Simulation summary

crystal, space group, functional, remark, formation energy [eV per atom]
Cu2CoO3, Pmmn, SCAN+rVV10, doubtful: it includes the strain energy of another functional's geometry, -0.9
IrTeBr, C2/m, TPSS, doubtful: it includes the strain energy of another functional's geometry, -0.2
cesium mercury telluride (Cs₂Hg₂Te₃), "C2/m, No. 12", HSE, -, -0.7
intermetallic MnFe₄PdCo₂, "Pmmm, No. 47", MACE-MPA-0 (machine-learned potential), -, 0.0